DFT results

amorphous SrTiO3, reaction Sr-O + NH3 → Sr-NH2 + H-O of one molecule with one Sr-O bond, at one 2.5 Å bond picked as typical, with the attacked Sr bonded to 8 O, and the leaving O to 1 Ti and 3 Sr at angles of 94°, 106° and 114° to the bond, in the product by r2SCAN+rVV10 (remark: a learned potential made the glass; other bonds change too) -> distance between the attacked Sr and the leaving O 3.16 Å, r(Sr_attacked–N_molecule) 2.56 Å, r(N_mol···H_transferred) 3.57 Å, distance d(O–H) between the leaving and transferred atoms 0.99 Å